Computed values

[PET-MAD-S 1.6 (machine-learned potential)] CTe2 in P41212, at 2 GPa (remark: doubtful: it includes the strain energy of another functional's geometry): enthalpy difference with respect to the P42/mnm structure = -232.3 meV per atom
[HSE06+D3(BJ)] carbon bisulfide (CS₂) in P6₃/mmc, at 1.5 GPa (remark: doubtful: it includes the strain energy of another functional's geometry): enthalpy difference with respect to the P42/mnm structure = 1428 meV per atom